Q: What does ωB97M-V/C-PCM//B3LYP-D4 give for SiGe cluster model Ge(SiH<sub>3</sub>)<sub>2</sub>(OH)-H undergoing Ge-H oxidation by aqueous HO<sub>2</sub>⁻ (3 extra explicit H2O, [etchant] = 1 M, one-step oxidation, not the lowest path found) (remark: this method missed its lab check; probably too high, as this functional overestimates saddles with a long O-O bond; ωB97M-V's barriers for Ge and SiGe are far above those from measured etch rates)?
A: The Δ‡G at 25 °C (greatest increase from the reactants or any preceding local minimum) is 132.6 kJ mol⁻¹.

Q: What does LC-ωPBE-D3(BJ)/SMD//B3LYP-D4 give for the aqueous cleavage of the Ga-O bond of Ga(OH)2(H2O)-OIn(OH)2(H2O) (a cluster model of an oxide of In, Ga, Zn or Sn, such as IGZO or ITO) by HF with H3O⁺ (3 further explicit waters, etchant at 1 mol/L, its parts already together, a path on which the metal first binds the new group) (remark: this method missed its lab check; the metal has fewer neighbors than in many solids, so may react far more easily than its film; the metal may hold too few waters; ωB97M-V's barriers on metals are below measured ones; forms with a further bridge, which can be much lower, were left out)?
A: The Δ‡G at 25 °C (greatest increase from the reactants or any preceding local minimum) is 53.0 kJ mol⁻¹ and the per-bond log10 TST rate (rate in s⁻¹) for 1 M preassociated etchant at T = 25 °C is 3.5.

Q: What does LC-ωPBE-D3(BJ)/SMD//B3LYP-D4 give for the combined attack of H<sub>3</sub>PO<sub>4</sub> and H<sub>3</sub>O⁺ on a Si(OH)<sub>2</sub>F-OSi(OH)<sub>3</sub> cluster representing SiO<sub>2</sub> with Si–O bond rupture in aqueous medium (3 additional explicit water molecules, 1 M preassociated etchant, alternative associative pathway, not the lowest path found) (remark: this method missed its lab check)?
A: The Δ‡G at 25 °C (greatest increase from the reactants or any preceding local minimum) is 51.8 kJ mol⁻¹.

Q: What does PBE0-D3(BJ)/SMD//B3LYP-D4 give for the aqueous cleavage of the Si-N bond of Si(OH)3-N(SiH3)2 (a cluster model of silicon nitride) by water (helped by NH4⁺) (3 further explicit waters, etchant at 1 mol/L, associative path) (remark: this method missed its lab check; ωB97M-V's Si-N barriers are far below those from measured etch rates)?
A: The Δ‡G at 25 °C (greatest increase from the reactants or any preceding local minimum) is 97.0 kJ mol⁻¹ and the per-bond log10 TST rate (rate in s⁻¹) for 1 M etchant at T = 25 °C is -4.2.

Task: estimate the ωB97M-V/SMD//B3LYP-D4 result for the aqueous cleavage of the Si-As bond of Si(OH)3-AsH2 (a cluster model of arsenic-doped silicon) by HF (extra explicit waters: 3, etchant: 1 M, mechanism: associative, path: alternative to the lowest found) (remark: this method missed its lab check).
Answer: Δ‡G at 25 °C (greatest increase from the reactants or any preceding local minimum) 61.2 kJ mol⁻¹

Task: estimate the PBE0-D3(BJ)/SMD//B3LYP-D4 result for the breaking in water of the tin–oxygen bond of Sn(OH)<sub>3</sub>-OSn(OH)<sub>3</sub>, a cluster mimicking SnO<sub>2</sub>, by NH<sub>2</sub>OH binding through its own oxygen (+3 explicit H₂O, c(etchant) = 1 mol/L, metal first coordinates the entering group, alternative to the most favorable path found) (remark: this method missed its lab check; the metal has fewer neighbors than in many solids, so may react far more easily than its film; the metal may hold too few waters; ωB97M-V's barriers on metals are below measured ones; forms with a further bridge, which can be much lower, were left out).
Answer: Δ‡G at 25 °C (greatest increase from the reactants or any preceding local minimum) 57.4 kJ mol⁻¹

Task: estimate the r2SCAN-D4/SMD//B3LYP-D4 result for hydrolytic cleavage of the silicon–oxygen bond of the SiO<sub>2</sub> model compound Si(OSiH<sub>3</sub>)F<sub>2</sub>-OSiH<sub>3</sub> facilitated by aqueous HF (extra explicit waters: 3, etchant: 1 M, mechanism: associative, path: alternative to the lowest found) (remark: this method missed its lab check).
Answer: Δ‡G at 25 °C (greatest increase from the reactants or any preceding local minimum) 55.5 kJ mol⁻¹

Q: What does PBE0-D3(BJ)/SMD//B3LYP-D4 give for Si nitride Si-N bond cleavage by OH⁻ (Si(NH<sub>2</sub>)<sub>2</sub>(OH)-NHSiH<sub>3</sub> cluster, aqueous phase) (1 further explicit water, etchant at 1 mol/L, associative path) (remark: this method missed its lab check; with so few waters the separated reactants lie too high, so the etchant seems too reactive; ωB97M-V's Si-N barriers are far below those from measured etch rates)?
A: The Δ‡G at 25 °C (greatest increase from the reactants or any preceding local minimum) is 56.7 kJ mol⁻¹ and the per-bond log10 TST rate (rate in s⁻¹) for 1 M etchant at T = 25 °C is 2.9.

Task: estimate the r2SCAN-D4/SMD//B3LYP-D4 result for the aqueous-phase scission of the Si-O linkage by H<sub>3</sub>PO<sub>4</sub> with H<sub>3</sub>O⁺ in the Si(CH<sub>3</sub>)(OH)<sub>2</sub>-OSiH<sub>3</sub> cluster representing a low-κ organosilicate dielectric (extra explicit H2O: 3, etchant: 1 mol/L, preassociated, mechanism: associative) (remark: this method missed its lab check).
Answer: Δ‡G at 25 °C (greatest increase from the reactants or any preceding local minimum) 66.7 kJ mol⁻¹ and per-bond log10 TST rate (rate in s⁻¹) for 1 M preassociated etchant at T = 25 °C 1.1

Task: estimate the ωB97M-V/C-PCM//B3LYP-D4 result for the aqueous cleavage of the Si-O bond of Si(OSiH3)(OH)2-OSiH3 (a cluster model of SiO2) by H3PO4 with H3O⁺ (3 further explicit waters, etchant at 1 mol/L, its parts already together, an alternative to the lowest path found, associative path) (remark: this method missed its lab check).
Answer: Δ‡G at 25 °C (greatest increase from the reactants or any preceding local minimum) 73.3 kJ mol⁻¹

Q: What does PBE0-D3(BJ)/SMD//B3LYP-D4 give for F⁻-induced Ge–Si bond scission in the SiGe model cluster Ge(SiH<sub>3</sub>)<sub>2</sub>(OH)-SiH<sub>3</sub> in water (explicit solvation by 3 further H2O, 1 mol dm⁻³ etchant, by an associative mechanism) (remark: this method missed its lab check; ωB97M-V's barriers for Ge and SiGe are far above those from measured etch rates)?
A: The Δ‡G at 25 °C (greatest increase from the reactants or any preceding local minimum) is 145.3 kJ mol⁻¹ and the per-bond log10 TST rate (rate in s⁻¹) for 1 M etchant at T = 25 °C is -12.7.

Q: What does r2SCAN-D4/SMD//B3LYP-D4 give for the aqueous cleavage of the Si-O bond of Si(OSiH3)(OH)2-OSiH3 (a cluster model of SiO2) by acid hydrolysis with H3O⁺ (3 further explicit waters, etchant at 1 mol/L, an alternative to the lowest path found, associative path) (remark: this method missed its lab check; probably too high, as the hydronium must stay beside the bond)?
A: The Δ‡G at 25 °C (greatest increase from the reactants or any preceding local minimum) is 83.7 kJ mol⁻¹.

Q: What does PBE0-D3(BJ)/SMD//B3LYP-D4 give for Si-O bond breaking by F⁻ in the water-solvated Si(CH<sub>3</sub>)(OH)<sub>2</sub>-OSi(OH)<sub>3</sub> cluster model of a low-dielectric-constant organosilicate (explicit solvation by 3 further H2O, 1 mol dm⁻³ etchant, by an associative mechanism) (remark: this method missed its lab check)?
A: The Δ‡G at 25 °C (greatest increase from the reactants or any preceding local minimum) is 67.9 kJ mol⁻¹ and the per-bond log10 TST rate (rate in s⁻¹) for 1 M etchant at T = 25 °C is 0.9.

Q: What does LC-ωPBE-D3(BJ)/SMD//B3LYP-D4 give for the aqueous cleavage of the Si-O bond of Si(CH=CH2)(OH)2-OSiH3 (a cluster model of a low-k film or a silane's monolayer) by water (helped by H3PO4) (explicit solvation by 3 further H2O, 1 mol dm⁻³ etchant, by an associative mechanism) (remark: this method missed its lab check)?
A: The Δ‡G at 25 °C (greatest increase from the reactants or any preceding local minimum) is 84.6 kJ mol⁻¹ and the per-bond log10 TST rate (rate in s⁻¹) for 1 M etchant at T = 25 °C is -2.0.

Task: estimate the PBE0-D3(BJ)/SMD//B3LYP-D4 result for aqueous-phase Ge–H bond breaking by F⁻ attack on a GeH(GeH<sub>3</sub>)(OH)–H cluster representing germanium (extra explicit waters: 3, etchant: 1 M, mechanism: associative, path: alternative to the lowest found) (remark: this method missed its lab check; ωB97M-V's barriers for Ge and SiGe are far above those from measured etch rates).
Answer: Δ‡G at 25 °C (greatest increase from the reactants or any preceding local minimum) 145.5 kJ mol⁻¹

Q: What does r2SCAN-D4/SMD//B3LYP-D4 give for the breaking of the Si–O bond by an aqueous OH⁻ ion in a Si(OSiH<sub>3</sub>)<sub>2</sub>(NH<sub>2</sub>)-OSiH<sub>3</sub> cluster representing silicon oxynitride (explicit solvation by 3 further H2O, 1 mol dm⁻³ etchant, by an associative mechanism) (remark: this method missed its lab check)?
A: The Δ‡G at 25 °C (greatest increase from the reactants or any preceding local minimum) is 42.1 kJ mol⁻¹ and the per-bond log10 TST rate (rate in s⁻¹) for 1 M etchant at T = 25 °C is 5.4.

Task: estimate the r2SCAN-D4/SMD//B3LYP-D4 result for the aqueous cleavage of the Si-Si bond of SiF-Si under the dimer of a nine-atom cage cut from Si(100) and capped with H (a cluster model of silicon) by F⁻ (extra explicit waters: 3, etchant: 1 M, mechanism: associative, path: alternative to the lowest found) (remark: this method missed its lab check; rough, as a constrained structure stands in for a saddle).
Answer: Δ‡G at 25 °C (greatest increase from the reactants or any preceding local minimum) 63.5 kJ mol⁻¹

Q: What does PBE0-D3(BJ)/SMD//B3LYP-D4 give for the aqueous cleavage of the Ti-N bond of Ti(OOH)(OH)2-NHTi(OH)3 (a cluster model of titanium nitride in peroxide) by water (hydrolysis in pure H₂O, 3 explicit waters in addition to the reactants) (remark: this method missed its lab check; the metal has fewer neighbors than in many solids, so may react far more easily than its film; the metal may hold too few waters; ωB97M-V's barriers on metals are below measured ones; forms with a further bridge, which can be much lower, were left out)?
A: The Δ‡G at 25 °C (greatest increase from the reactants or any preceding local minimum) is 25.3 kJ mol⁻¹ and the common logarithm of the transition-state theory (TST) rate per bond per second in pure water at 25 °C is 8.4.

Q: What does r2SCAN-D4/SMD//B3LYP-D4 give for the aqueous cleavage of the Ti-O bond of TiF3-OTi(OH)3 (a cluster model of TiO2) by HF (3 further explicit waters, etchant at 1 mol/L, a path on which the metal first binds the new group) (remark: this method missed its lab check; rough, as its top isn't a saddle; the metal has fewer neighbors than in many solids, so may react far more easily than its film; the metal may hold too few waters; ωB97M-V's barriers on metals are below measured ones; forms with a further bridge, which can be much lower, were left out)?
A: The Δ‡G at 25 °C (greatest increase from the reactants or any preceding local minimum) is 54.7 kJ mol⁻¹ and the per-bond log10 TST rate (rate in s⁻¹) for 1 M etchant at T = 25 °C is 3.2.

Task: estimate the LC-ωPBE-D3(BJ)/SMD//B3LYP-D4 result for the aqueous oxidation of the Si-Si bond of SiH-Si at a corner of a ten-atom cage cut from silicon and capped with H, as on a (111) face (a cluster model of silicon) by peracetic acid (oxidation in a single elementary step, 1 molar etchant, 3 more waters included explicitly) (remark: this method missed its lab check).
Answer: Δ‡G at 25 °C (greatest increase from the reactants or any preceding local minimum) 142.5 kJ mol⁻¹ and per-bond log10 TST rate (rate in s⁻¹) for 1 M etchant at T = 25 °C -12.2

Task: estimate the r2SCAN-D4/SMD//B3LYP-D4 result for the cleavage of the Ge–O bond in GeH<sub>3</sub>-OH by aqueous HF<sub>2</sub>⁻ (explicit solvation by 3 further H2O, 1 mol dm⁻³ etchant, by an associative mechanism) (remark: this method missed its lab check; rough, as its top isn't a saddle).
Answer: Δ‡G at 25 °C (greatest increase from the reactants or any preceding local minimum) 55.6 kJ mol⁻¹ and per-bond log10 TST rate (rate in s⁻¹) for 1 M etchant at T = 25 °C 3.1

Q: What does LC-ωPBE-D3(BJ)/SMD//B3LYP-D4 give for the aqueous cleavage of the Si-C bond of Si(OSiH3)3-CH3 (a cluster model of a low-k organosilicate) by OH⁻ with N(CH3)4⁺ (3 further explicit waters, etchant at 1 mol/L, its parts already together, associative path) (remark: this method missed its lab check)?
A: The Δ‡G at 25 °C (greatest increase from the reactants or any preceding local minimum) is 138.2 kJ mol⁻¹ and the per-bond log10 TST rate (rate in s⁻¹) for 1 M preassociated etchant at T = 25 °C is -11.4.

Task: estimate the LC-ωPBE-D3(BJ)/SMD//B3LYP-D4 result for neutral hydrolysis of the Si–C bond of the SiC or SiCO model cluster Si(CH<sub>2</sub>SiH<sub>3</sub>)<sub>2</sub>(OH)-CH<sub>2</sub>SiH<sub>3</sub> in water (3 further explicit waters, in pure water, an alternative to the lowest path found, dissociative path) (remark: this method missed its lab check; rough, as a constrained structure stands in for a saddle).
Answer: Δ‡G at 25 °C (greatest increase from the reactants or any preceding local minimum) 200.8 kJ mol⁻¹

Q: What does ωB97M-V/C-PCM//B3LYP-D4 give for the aqueous cleavage of the Si-O bond of Si(CH3)2(OH)-OSi(OH)3 (a cluster model of a low-k organosilicate) by HF with H3O⁺ (3 further explicit waters, etchant at 1 mol/L, its parts already together, an alternative to the lowest path found, associative path) (remark: this method missed its lab check)?
A: The Δ‡G at 25 °C (greatest increase from the reactants or any preceding local minimum) is 89.8 kJ mol⁻¹.